Q: What does DFT-r2SCAN give for NbO₂ (niobium dioxide) (I4₁/amd, No. 141) (+3% equibiaxial strain in (001), other strain components zero)?
A: The theoretical Eg is 0.00 eV.
Experiment gives unstrained NbO2 (I41/a) a band gap of 0.88 eV.